Calculated properties

YInTe2 (space group R-3m) / HSE06 / calculated band gap 0.48 eV
tetragonal ThOSe (thorium oxyselenide) (space group P4/nmm, no. 129) / r2SCAN / modulus of rigidity 63.8 GPa / Young's modulus of elasticity 163 GPa
tetragonal Cs2PbCl2F4 (space group I4/mmm, no. 139) / r2SCAN+rVV10 / ΔEf -2.34 eV/atom
cubic CsRbMgGe4 (cesium rubidium magnesium germanide) (space group F-43m, no. 216) / r2SCAN / ΔEf -0.20 eV/atom